First-principles data

Y4Rh2Ir (R-3m) by DFT-r2SCAN → plasma frequency 3.60 eV, rms Fermi velocity 4.67 ×10⁵ m/s, resistivity times mean free path 18.2 ×10⁻¹⁶ Ω m², lowest plasma frequency 3.55 eV, highest plasma frequency 3.62 eV, resistivity times mean free path along best axis 18.0 ×10⁻¹⁶ Ω m²